| Compound | Space group | Method | Magnetic moment per atom [μB per atom] |
|---|---|---|---|
| SnGa2Pt2 | P-3m1, #164 | PBEsol | 0.00 |
| NbTiYO6 | P21/c, #14 | r2SCAN | 0.00 |
| PbBiAs | P-3m1 | r2SCAN+rVV10 | 0.00 |
| cubic WNa2O4 | - | r2SCAN+rVV10 | 0.00 |
| MgBeW2N4 | R3m | B3LYP | 0.00 |
| Na2Sr2Ti4VSi2O20P | C2, #5 | r2SCAN | 0.00 |
| AgAsS2 | Cc | r2SCAN+rVV10 | 0.00 |
| ZrOSe | R-3m | r2SCAN+rVV10 | 0.00 |
| TcTi3C2As2 | P3m1, #156 | PBEsol | 0.00 |
| CdI2-type MgI2 | P-3m1 | optB86b-vdW | 0.00 |
| MgLiF3 | R-3, #148 | r2SCAN | 0.00 |
| Cu3BeScTe4 | P-43m | r2SCAN | 0.00 |
| Rh3Y2Si | P63/mmc, #194 | r2SCAN+rVV10 | 0.00 |
| AuLiNa2Te2 | Ibam, #72 | r2SCAN | 0.00 |
| W4Rb2O13 | P6, #168 | r2SCAN | 0.00 |
| SrSc2S4 | Cmcm | HSE06 | 0.00 |
| W4KO8 | I4/m, #87 | r2SCAN | 0.00 |
| La2Zn | Pnma | r2SCAN | 0.00 |
| CdSb2Se4 | R-3m | r2SCAN+rVV10 | 0.00 |
| LuPt | Cmcm | PBEsol | 0.00 |
| ZrGe | Fm-3m, #225 | PBEsol | 0.00 |
| Al3MgTe4I | P3m1, #156 | r2SCAN+rVV10 | 0.00 |
| CdBa2Si2 | Immm, #71 | r2SCAN+rVV10 | 0.00 |
| BiLaSb2O8 | C2, #5 | r2SCAN | 0.00 |